{"formula": "Mg2VN3", "sg": "Cmc21", "xc": "r²SCAN", "ΔE_f [eV/atom]": -1.2}
{"formula": "Mg4NiBi", "sg": "No. 15", "xc": "r²SCAN", "ΔE_f [eV/atom]": -0.2}
{"formula": "La3Mg4Si4", "sg": "No. 71", "xc": "r²SCAN", "ΔE_f [eV/atom]": -0.5}
{"formula": "RaZr2O5", "sg": "No. 12", "xc": "r²SCAN", "ΔE_f [eV/atom]": -3.5}
{"formula": "Na2Ba3", "sg": "No. 139", "xc": "r²SCAN+rVV10", "ΔE_f [eV/atom]": 0.0}
{"formula": "Y3RuAl3Si2", "sg": "No. 189", "xc": "r²SCAN", "ΔE_f [eV/atom]": -0.8}
{"formula": "Th3P2N2", "sg": "No. 166", "xc": "rev-vdW-DF2", "ΔE_f [eV/atom]": -1.7}
{"formula": "La3Au4Si4", "sg": "No. 71", "xc": "r²SCAN+rVV10", "ΔE_f [eV/atom]": -0.8}
{"formula": "Zr3Al4C6", "sg": "No. 166", "xc": "r²SCAN", "ΔE_f [eV/atom]": -0.6}
{"formula": "SrTiN2", "sg": "No. 129", "xc": "r²SCAN+rVV10", "ΔE_f [eV/atom]": -1.7}
{"formula": "Rh3Sn2", "sg": "No. 164", "xc": "r²SCAN", "ΔE_f [eV/atom]": -0.3}
{"formula": "CuFeO3", "sg": "No. 65", "xc": "r²SCAN+U", "ΔE_f [eV/atom]": -1.1}